Rb2HgSnTe4 (I-42m, no. 121)
functional: r²SCAN
shear modulus: 10 GPa
Young's modulus: 24 GPa

Ti2NbSi (P42/n)
functional: r²SCAN
shear modulus: 66 GPa
Young's modulus: 173 GPa

LaIn2Br5 (Pnma, no. 62)
functional: r²SCAN
shear modulus: 9 GPa
Young's modulus: 23 GPa

NiGeO3 (R-3, no. 148)
functional: r²SCAN+U
shear modulus: 106 GPa
Young's modulus: 273 GPa

LiBeAsO4 (R3)
functional: r²SCAN
shear modulus: 51 GPa
Young's modulus: 132 GPa

CaV3O8 (C2/m, no. 12)
functional: r²SCAN+U
shear modulus: 41 GPa
Young's modulus: 102 GPa

LaPtCuGe2 (P4/nmm, no. 129)
functional: r²SCAN
shear modulus: 50 GPa
Young's modulus: 130 GPa

MnPt2Se6 (P-31m, no. 162)
functional: r²SCAN
shear modulus: 16 GPa
Young's modulus: 40 GPa

CaNiGa2 (Cmcm, no. 63)
functional: r²SCAN
shear modulus: 40 GPa
Young's modulus: 100 GPa

Fe9Ge (C2/m, no. 12)
functional: r²SCAN
shear modulus: 82 GPa
Young's modulus: 212 GPa

V3MoO6 (R3, no. 146)
functional: r²SCAN+U
shear modulus: 62 GPa
Young's modulus: 170 GPa

Zn2Co3O8 (P63mc)
functional: r²SCAN
shear modulus: 69 GPa
Young's modulus: 184 GPa

LiNi3O4 (C2/m, no. 12)
functional: r²SCAN+U
shear modulus: 96 GPa
Young's modulus: 244 GPa

Li6ZnCl8 (Fm-3m, no. 225)
functional: r²SCAN
shear modulus: 20 GPa
Young's modulus: 49 GPa

FeGa (Pmna, no. 53)
functional: r²SCAN
shear modulus: 55 GPa
Young's modulus: 145 GPa

CsAsTeO6 (Imma, no. 74)
functional: r²SCAN
shear modulus: 105 GPa
Young's modulus: 253 GPa

MgCuAs (P4/nmm, no. 129)
functional: r²SCAN
shear modulus: 39 GPa
Young's modulus: 101 GPa

ThMnSi2 (Cmcm, no. 63)
functional: r²SCAN
shear modulus: 73 GPa
Young's modulus: 177 GPa

Sr2In7 (P-3m1)
functional: r²SCAN
shear modulus: 14 GPa
Young's modulus: 37 GPa

CdS2O3·2H2O (P2_1/c, no. 14)
functional: r²SCAN+rVV10
shear modulus: 14 GPa
Young's modulus: 36 GPa

Li3Ga(BO3)2 (P-1, no. 2)
functional: r²SCAN
shear modulus: 41 GPa
Young's modulus: 103 GPa

Th2S3 (Pnma)
functional: r²SCAN
shear modulus: 48 GPa
Young's modulus: 124 GPa

Ruddlesden-Popper Sr3Mo2O7
functional: r²SCAN
shear modulus: 74.5 GPa
Young's modulus: 193 GPa

Al2TeS2 (Cc, no. 9)
functional: r²SCAN
shear modulus: 20 GPa
Young's modulus: 49 GPa

FeC6N2H6S2Cl2 (C2/c, no. 15)
functional: r²SCAN+rVV10
shear modulus: 7 GPa
Young's modulus: 19 GPa

C5H8S2 (P2_1/c, no. 14)
functional: r²SCAN+D4
shear modulus: 7 GPa
Young's modulus: 17 GPa

BaCr2As2 (I4/mmm, no. 139)
functional: r²SCAN
shear modulus: 30 GPa
Young's modulus: 76 GPa

Sc2SiTe (R-3m, no. 166)
functional: r²SCAN
shear modulus: 44 GPa
Young's modulus: 110 GPa

K2NiF4-type Sr2CoO4
functional: r²SCAN
shear modulus: 68 GPa
Young's modulus: 174 GPa

orthorhombic LaInO3 (Pnma)
functional: r²SCAN
shear modulus: 63 GPa
Young's modulus: 167 GPa

InGeTe3 (R-3, no. 148)
functional: r²SCAN+rVV10
shear modulus: 15 GPa
Young's modulus: 38 GPa

AgHg2AlS4 (I-42m, no. 121)
functional: r²SCAN
shear modulus: 17 GPa
Young's modulus: 47 GPa